Simulation summary

[r²SCAN] Ag2ZnSnS3Te (space group Cm), Cm order with 50% unlike pairs: volume = 25 A^3/atom
[r²SCAN] LaNiBi2 (space group P4/nmm): density = 9.698 g/cm^3, avg. NN distance rNN = 2.949 Å, a-axis length = 4.585 Å, cell parameter along the c axis = 10.03 Å, average first-shell bond length around the Bi site = 3.139 Å
[GGA-PBEsol] MoMg₆ intermetallic (space group Fm-3m, no. 225): lowest optical-branch frequency at the BZ center (negative for an imaginary mode) = 24.92 1/cm
[PBEsol+DMFT] tin tantalum vanadium sulfide SnTaVS₆ (space group P312, no. 149): calculated band gap = 0.0 eV
[r²SCAN] Sr₂AgMg intermetallic (space group P2₁/m, no. 11): volume = 36 A^3/atom
[r²SCAN] cobalt iridium silicide CoIrSi₄ (space group P4/mmm, no. 123): electronic density of states near the Fermi level (within about 0.2 eV) = 0.284 states/eV per atom
[PET-OMAD-S (machine-learned potential)] aluminum gallium telluride AlGaTe₃ (space group Pmm2, no. 25): Hill-averaged shear modulus GH = 19.14 GPa, modulus of elasticity (Hill average) = 46.43 GPa, isotropic Poisson ratio (VRH) = 0.213, polycrystalline P-wave velocity = 3.182 km/s, aggregate shear-wave velocity VS = 1.921 km/s, Debye temperature ΘD from the average sound velocity = 201.9 K
[SOGGA] Ni3AuO (space group Pm-3m): lowest optical-branch frequency at the BZ center (negative for an imaginary mode) = 139.1 1/cm